DFT results

| Crystal | System | Theory | Remark | Result |
|---|---|---|---|---|
| clean tungsten (110) surface | reaction MoCp2H2 → C10H11Mo* + H* (by C-H scission; MoCp2H2 = bis(cyclopentadienyl)dihydridomolybdenum) at a full inhibitor layer of aniline (bound by aniline → C6H6N* + ½ H2; 2.7 per nm²), 1.48 nm² cell, gas at 10 Pa | transition-state theory on rev-vdW-DF2//r2SCAN+rVV10 | not checked against measurements; an unconfirmed saddle; the inhibitors move aside, over an unknown barrier; with estimated vibrations | log10(k/s⁻¹) from the adsorbed state at 250 °C 0.8 |
| hydroxylated monoclinic HfO2(-111), with 2.3 terminal OH and 2.3 bridging OH per nm² | reaction O-H* + MoOCl4 → O-MoOCl3* + HCl, 1.31 nm² cell | r2SCAN+rVV10 | not checked against measurements | reaction energy including product desorption, relative to the separated reactants -1.03 eV |
| methylated a-SiO2 representing SiOCH, with surface densities of 2.8 nm⁻² for Si-CH3 and 1.4 nm⁻² for OH | reaction [C9H17N2]* + Ru(tmm)(CO)3 → [C9H17N2]Ru(tmm)(CO)2* + CO (Ru(tmm)(CO)3 = tricarbonyl(trimethylenemethane)ruthenium) at a full inhibitor layer of 1,3-diisopropylimidazol-2-ylidene (bound by IiPr + H* → C9H17N2*; 0.7 per nm²), 1.45 nm² cell, gas at 10 Pa | transition-state theory on r2SCAN+rVV10 | not checked against measurements; a higher saddle may lie on the way; a product has no bond to the surface, and might desorb; an upper limit; from a constrained structure, not a true saddle; one patch of a glass that a learned potential made; the slab may have a lower form; with estimated vibrations | log10 of the reverse rate constant in s⁻¹ at 250 °C 7.2 |
| clean ruthenium (0001) surface | H2O adsorbed on a full inhibitor layer of 2,2,6,6-tetramethyl-3,5-heptanedione (enol) (bound by Hthd → C11H19O2* + ½ H2; 1.9 per nm²), 1.57 nm² cell | r2SCAN+rVV10 | the reference surface relaxed to a lower form | difference in cell dipole moment, after minus before adsorption (positive if its positive end points outward) 0.05 e Å; work function change upon adsorption -0.06 eV; vibrational zero-point term in the adsorption energy 0.13 eV; ΔS_ads^harm at 250 °C, 1 bar -161 J/(mol K) |
| bare TiN(100) surface | reaction Ru(EtCp)(NC4H4) → Ru(EtCp)* + NC4H4* (Ru(EtCp)(NC4H4) = (ethylcyclopentadienyl)(pyrrolyl)ruthenium) at a full inhibitor layer of butanethiol (bound by BuSH → C4H9S* + ½ H2; 5.6 per nm²), 1.78 nm² cell | optB88-vdW//r2SCAN+rVV10 | not checked against measurements; from a constrained structure, not a true saddle; its electronic state is in doubt; the inhibitors move aside, over an unknown barrier; the reference layer relaxed to a lower form | activation barrier from the adsorbed state 6.94 eV |
| OH-covered wurtzite CoO(0001) (5.7 bridging OH/nm²) as a model for the native oxide on Co | reaction Ru(tmm)(CO)3 → Ru(tmm)(CO)2* + CO (Ru(tmm)(CO)3 = tricarbonyl(trimethylenemethane)ruthenium) at a full inhibitor layer of (dimethylamino)trimethylsilane (bound by SiMe3(NMe2) + H* → SiC3H9* + C2H7N; 2.8 per nm²), 1.40 nm² cell, gas at 10 Pa | transition-state theory on rev-vdW-DF2//r2SCAN+rVV10 | not checked against measurements; from a constrained structure, not a true saddle; this method nearly closes the oxide's gap; with estimated vibrations | log10(k/s⁻¹) from the adsorbed state at 250 °C -21.3 |
| clean copper (100) surface | reaction [C4H9S]* + HfCl4 → Cl* + [C4H9S]HfCl3 at a full inhibitor layer of butanethiol (bound by BuSH → C4H9S* + ½ H2; 5.9 per nm²), 1.01 nm² cell, gas at 10 Pa | transition-state theory on r2SCAN+rVV10 | not checked against measurements; a higher saddle may lie on the way; from a constrained structure, not a true saddle; the true top may be higher; with estimated vibrations | log₁₀ of the net reaction rate per surface site (s⁻¹) at 150 °C, side reactions ignored -21.2; log₁₀ of the net reaction rate per surface site (s⁻¹) at 250 °C, side reactions ignored -17.1; log₁₀ of the net reaction rate per surface site (s⁻¹) at 350 °C, side reactions ignored -14.3 |
| β-Si3N4(0001) with 6.0 Si-H and 6.0 NH per nm² | reaction N-H* + Hf(NMe2)4 → N-Hf(NMe2)3* + HNMe2 (Hf(NMe2)4 = tetrakis(dimethylamido)hafnium), 1.50 nm² cell, gas at 10 Pa | transition-state theory on HSE06-D3(BJ)//r2SCAN+rVV10 | r2SCAN+rVV10 missed its lab check on sticking probabilities | log₁₀ of the net reaction rate per surface site (s⁻¹) at 150 °C, side reactions ignored -8.2; log₁₀ of the net reaction rate per surface site (s⁻¹) at 250 °C, side reactions ignored -8.0; log₁₀ of the net reaction rate per surface site (s⁻¹) at 350 °C, side reactions ignored -7.8; log₁₀ of the net reaction rate per surface site (s⁻¹) at 450 °C, side reactions ignored -7.7 |